DFT results

According to PBEsol on HSE06 geometries, a regular Si-Si bond with added N (charge 0; spin moment 1 μB; 1.2 Å into the Si from the interface; nearest its centre are N at 0.1 Å, Si at 1.6 Å and Si at 1.6 Å) in a stack of nitrided SiO2 on Si(001) (remark: atoms' shifts narrowly missed their lab check; one small model of the interface) has an initial-state Si 2p binding-energy shift caused by the defect (mean over 2 atoms 1.6 Å from the defect's centre) of -0.48 eV, an initial-state N 1s binding-energy shift caused by the defect (one atom 2.8 Å from the defect's centre) of -0.32 eV, an initial-state O 1s binding-energy shift caused by the defect (one atom 2.8 Å from the defect's centre) of -0.18 eV, an initial-state O 1s binding-energy shift caused by the defect (one atom 2.9 Å from the defect's centre) of -0.16 eV, an initial-state Si 2p binding-energy shift caused by the defect (mean over 2 atoms 3.0 Å from the defect's centre) of -0.04 eV and an initial-state Si 2p binding-energy shift caused by the defect (mean over 2 atoms 3.1 Å from the defect's centre) of -0.06 eV.
At the PBEsol on HSE06 geometries level, interstitial H (charge +1; 1.4 Å into the Si0.75Ge0.25 from the interface; nearest its centre are H at 0.0 Å, Si at 1.6 Å and Si at 1.7 Å) in a stack of SiO$_2$-capped Si$_{0.75}$Ge$_{0.25}$(110) pseudomorphically strained to silicon (remark: atoms' shifts narrowly missed their lab check; one small model of the interface) shows an initial-state Si 2p binding-energy shift caused by the defect (one atom 4.1 Å from the defect's centre) of 0.34 eV.